First-principles data

Compound; System; Method; Al-Al bond length (min) [angstrom]; Length of the longest aluminum–aluminum bond [angstrom]; Al(surface)-N(adsorbate) bond distance [angstrom]
bare (111)-oriented aluminum surface; "surface Al atom (bonded to 9 Al, and to N of the adsorbate; 0.3 Å above the adsorbate-free surface's top heavy atom) beside intact adsorbed aniline, θ = 0.91 nm⁻²"; r²SCAN+rVV10; 2.84; 3.02; 2.20